When CaAuZn2Ge (I4mm) is calculated with HSE06, the calculated bandgap is 0.00 eV.
When InGa$_2$Al$_2$P$_5$ (Imm2) is calculated with r2SCAN, the calculated bandgap is 1.74 eV.